Simulation summary

LiScSSe [P3m1]
functional: HSE06
conduction-band effective mass: 0.97 m₀

KGeAs [P3m1]
functional: r2SCAN
conduction-band effective mass: 0.11 m₀